Simulation summary

1. bare TiN(100), surface Ti atom (bonded to H and 5 N; 0.1 Å above the adsorbate-free surface's top heavy atom) beside the adsorbed product of the step BH3 → BH2* + H*, coverage 0.86 per nm²: r2SCAN ΔSCF on r2SCAN+rVV10 geometries (remark: its lab check passed, but had no case like this; its calibration, in a metal, may not carry over; the product may have lower forms) core-level Ti 2p3/2 binding energy (from the Fermi level, calibrated to one measured line) 454.96 eV